DFT results

According to DFT-r2SCAN, triclinic H4 Hg3 Sn1 (P-1) has an absorption cross section per unit volume of a small sphere in water from 400 to 700 nm of 36 μm²/μm³ and an absorption cross section per unit volume of a small sphere in water from 700 to 1350 nm of 5.3 μm²/μm³.

At the DFT-r2SCAN level, orthorhombic Au8 Ga1 Mg2 (Immm) shows an absorption cross section per unit volume of a small sphere in water from 400 to 700 nm of 19 μm²/μm³ and an absorption cross section per unit volume of a small sphere in water from 700 to 1350 nm of 2.8 μm²/μm³.

According to DFT-r2SCAN, tetragonal Mo3 Nb2 (I4/mmm) has an absorption cross section per unit volume of a small sphere in water from 400 to 700 nm of 10 μm²/μm³ and an absorption cross section per unit volume of a small sphere in water from 700 to 1350 nm of 3.7 μm²/μm³.

According to DFT-r2SCAN, tetragonal Co1 Pd1 Sc2 (P4/mmm) has an absorption cross section per unit volume of a small sphere in water from 400 to 700 nm of 18 μm²/μm³ and an absorption cross section per unit volume of a small sphere in water from 700 to 1350 nm of 8.1 μm²/μm³.

According to DFT-r2SCAN, trigonal Co1 Ir2 (P-3m1) has an absorption cross section per unit volume of a small sphere in water from 400 to 700 nm of 9.2 μm²/μm³ and an absorption cross section per unit volume of a small sphere in water from 700 to 1350 nm of 1.8 μm²/μm³.

At the r2SCAN+rVV10 level, tetragonal Bi2 Te1 (I41/amd) shows an absorption cross section per unit volume of a small sphere in water from 400 to 700 nm of 17 μm²/μm³ and an absorption cross section per unit volume of a small sphere in water from 700 to 1350 nm of 4.8 μm²/μm³.

According to DFT-r2SCAN, Mn3Fe3Ge2 (P-6m2) has an absorption cross section per unit volume of a small sphere in water from 400 to 700 nm of 15 μm²/μm³ and an absorption cross section per unit volume of a small sphere in water from 700 to 1350 nm of 4.8 μm²/μm³.

At the DFT-r2SCAN level, hexagonal B2 Ba1 Pt8 Sr1 (P6/mmm) shows an absorption cross section per unit volume of a small sphere in water from 400 to 700 nm of 16 μm²/μm³ and an absorption cross section per unit volume of a small sphere in water from 700 to 1350 nm of 4.5 μm²/μm³.

According to DFT-r2SCAN, BaCaGaGe (Amm2) has an absorption cross section per unit volume of a small sphere in water from 400 to 700 nm of 16 μm²/μm³ and an absorption cross section per unit volume of a small sphere in water from 700 to 1350 nm of 5.4 μm²/μm³.

At the DFT-r2SCAN level, trigonal Li3CmBi2 (P-3m1) shows an absorption cross section per unit volume of a small sphere in water from 400 to 700 nm of 10 μm²/μm³ and an absorption cross section per unit volume of a small sphere in water from 700 to 1350 nm of 2.6 μm²/μm³.

At the DFT-r2SCAN level, orthorhombic P1 Ru2 Zn1 (Cmcm) shows an absorption cross section per unit volume of a small sphere in water from 400 to 700 nm of 12 μm²/μm³ and an absorption cross section per unit volume of a small sphere in water from 700 to 1350 nm of 6.1 μm²/μm³.

At the DFT-r2SCAN level, tetragonal Ge4 Pt3 Sn1 Sr2 (P-4m2) shows an absorption cross section per unit volume of a small sphere in water from 400 to 700 nm of 21 μm²/μm³ and an absorption cross section per unit volume of a small sphere in water from 700 to 1350 nm of 6.5 μm²/μm³.